{"formula": "bixbyite In2O3", "sg": "Ia-3", "case": "Cd on In's site, charge +1, spin 1, on the In site with 6 O at a mean 2.19 Å, about C2 symmetry, nucleus: In with 6 O at 2.13 to 2.19 Å, 2.19 Å from the atom with the most spin, mean of 2 alike", "xc": "HSE06", "remark": "a lower, rearranged state exists; the isotropic part lacks core polarization", "isotropic hyperfine coupling constant a_iso for ¹¹⁵In [MHz]": -71.7, "axial component of the ¹¹⁵In hyperfine tensor, (A∥ − a_iso)/2 [MHz]": -1.39}
{"formula": "InP", "case": "complex of a vacancy on the P sublattice and P-site N, charge 0, spin 1/2, about C1 symmetry, nucleus: In with 1 N at 2.25 Å and 2 P at 2.64 Å, with the most spin", "xc": "PBEsol on HSE06 geometries", "remark": "this charge is never the stable one; the isotropic part lacks core polarization", "isotropic hyperfine coupling constant a_iso for ¹¹⁵In [MHz]": 2932, "axial component of the ¹¹⁵In hyperfine tensor, (A∥ − a_iso)/2 [MHz]": 61.8}